Calculated properties

Task: estimate the r2SCAN meta-GGA result for an H atom (neighbours Ga at 1.60 Å (which has 3 O), Ga at 1.74 Å (4 O); nearest O at 2.27 and 2.65 Å) at an O vacancy holding two H (charge +2; as one H on metal and a hydroxyl; the missing O was bonded to 3 Ga; nearest metals Ga at 1.8 Å, Ga at 1.9 Å, Ga at 2.3 Å, Ga at 3.0 Å and Ga at 3.7 Å) in Ga₂O₃ in the amorphous phase (remark: such values missed their lab check, which had only other elements; a learned potential made the glass).
Answer: quadrupole coupling C_Q of ²H 0.098 MHz and field-gradient asymmetry η 0.23

Task: estimate the RPBE//rev-vdW-DF2 result for SiH₃CH₃ adsorbed on a silicon-terminated TaSi₂(101̄2) slab precovered with 6.5 iodine atoms per nm² (supercell area of 1.53 nm²) (remark: the same calculation in rev-vdW-DF2 missed its lab check on clean surfaces; the surface itself rearranges; an adsorbed state may be short-lived).
Answer: adsorption energy (negative if bound) 0.11 eV

Task: estimate the r²SCAN+rVV10//rev-vdW-DF2 result for MoOF₄* → MoOF₃* + F* on Mo(110) already carrying 3.6 × 10¹⁴ C₂H₅/cm² (supercell area of 1.12 nm²) (remark: the same calculation in rev-vdW-DF2 missed its lab check on clean surfaces' barriers; the layer rearranges into a higher form than its reference, and a lower one may exist; it may split as it lands; the barrier may be too high, as the path starts above the reactants' lowest state).
Answer: activation barrier from the adsorbed reactant 0.68 eV

Task: estimate the rev-vdW-DF2 result for N₂H₄* → 2 NH₂* on F-precovered Ir(211) (12.8 F/nm²) (supercell area of 1.09 nm²) (remark: this method missed its lab check on clean surfaces' barriers; the layer rearranges into a higher form than its reference, and a lower one may exist; any barrier to entering the layer is left out).
Answer: energy of the transition state relative to the gas-phase reactant -2.19 eV

Q: What does r2SCAN meta-GGA give for an O atom (bonded to 1 Ga and 3 Zn; 3.06 Å from the defect) (the lower in shift of 2 such) at interstitial H (charge -1; as H on metal; nearest metals Zn at 1.6 Å, In at 1.9 Å, Ga at 2.5 Å, Ga at 3.0 Å and Ga at 3.4 Å) in a-In–Ga–Zn–O with cation ratio In:Ga:Zn = 1:1:2 (remark: not checked against measurements; a learned potential made the glass; usually not the lowest form at this charge; includes a lasting rearrangement of the glass; without the cell's charged background, about 0.2 eV higher per unit of positive charge; with the core hole its sign may differ)?
A: The initial-state O 1s binding-energy shift (relative to its element's mean in the defect-free film) is -0.16 eV and the initial-state O 1s binding-energy shift (relative to the same atom without the defect) is 0.03 eV.

Task: estimate the ωB97M-V//ωB97X-D3(BJ) result for the gas-phase addition MoO2Br2 + SiH3N(CH3)2 → MoO(N(CH3)2)(SiH3O)Br2.
Answer: Eckart tunneling factor at the highest transition state (100 °C) 1, Eckart tunneling factor at the highest transition state (200 °C) 1, Eckart tunneling factor at the highest transition state (300 °C) 1 and Eckart tunneling factor at the highest transition state (400 °C) 1

Task: estimate the GGA-PBEsol result for the band of the O-H stretch of hydrogen-bonded OH bonded to Si (the higher in wavenumber of 2 such; one mode per cell) at the reacting site after the step O-Hf(C5H5)(NMe2)2* → O-HfH(C5H5)(NMe2)* + MeN=CH2 (earlier: HfCp(NMe2)3 binds at O-H and loses NMe2 as HNMe2) on α-cristobalite SiO2(101) with 4.9 single silanols per nm² (1.6 nm² cell) (remark: not checked against measurements; the product may have lower forms).
Answer: infrared intensity (per cell, field normal to the surface) 330 km/mol

Task: estimate the r2SCAN meta-GGA result for interstitial Ir in 4H-SiC (P63mc) (4H polytype, charge -1) (remark: such values missed their lab check).
Answer: initial-state C 1s binding-energy shift from the perfect crystal (mean over 2 atoms 3.9 Å from the defect's centre) -0.55 eV

Task: estimate the rev-vdW-DF2//r²SCAN+rVV10 result for the reaction O-H* + O-SiCl3* → (O)2SiCl2* + HCl (later ligand exchange; following O-H* + SiCl4 → O-SiCl3* + HCl; the grafted Si is bonded to one O of the surface) on hydroxylated α-Al2O3(0001), with 15.3 bridging OH per nm² (1.37 nm² cell) (remark: not checked against measurements).
Answer: reaction energy (to the separated products, at the best site found) 0.42 eV

Q: What does transition-state theory on r²SCAN+rVV10 give for one H2O molecule in GeO₂ glass (remark: not checked against measurements; a learned potential made the glass; may hold only below about 10^-1 Pa; uncertain by an order of magnitude or more; a real film may be far more permeable; in some cells what the saddle joins is unconfirmed, or one of the path's saddles is unconfirmed, so the barrier may be too low, or a lower path may be missing, or the gas only turns or shifts at the saddle)?
A: The log10 of the permeability in mol/(m s Pa) (dilute gas, 25 °C, median over 5 cells) is -13.5.

Q: What does HSE06 hybrid DFT give for defect complex of an oxygen vacancy and an added sulfur atom near the a-HfO₂/a-Al₂O₃ heterointerface (0.1 Å from interface 1 on the amorphous Al₂O₃ side) (remark: one site in one model; the passivant doesn't stay bonded at the defect; its depth differs with its charge)?
A: The net spin moment (charge state +5) is 1 μB, the length of the S atom's shortest bond, to O (charge state +5) is 1.503 Å, the intrinsic atomic orbital (IAO) charge of the S atom (charge state +5) is 1.28 e and the largest Hirshfeld spin of one atom, on S (charge state +5) is 0.55 μB.

Task: estimate the harmonic transition-state theory on optB88-vdW//rev-vdW-DF2 result for *MoOI → *MoI + *O on Mo₅Si₃(110) (Si-terminated) (remark: the same calculation in rev-vdW-DF2 missed its lab check on barriers).
Answer: log10 of the forward rate constant in s⁻¹ (200 °C) 7.4, log10 of the forward rate constant in s⁻¹ (300 °C) 8.3, log10 of the forward rate constant in s⁻¹ (400 °C) 9.0 and log10 of the backward rate constant in s⁻¹ (300 °C, per site at unit coverages) 7.9